Simulation summary

r²SCAN predicts that C migration along the Σ5 (210)[001] symmetric tilt grain boundary in fcc Au (remark: this method missed its lab check) has a substitutional C energy relative to the most stable C site there of 0.03 eV and an energy of the C interstitial relative to the lowest-energy C configuration there of 0.00 eV.